Calculations on Tl₃BiO₃ (space group P2₁/m) with r²SCAN+rVV10 yield a highest phonon frequency ω_max of 506 cm-1 and a highest zone-centre LO frequency of 506 cm-1.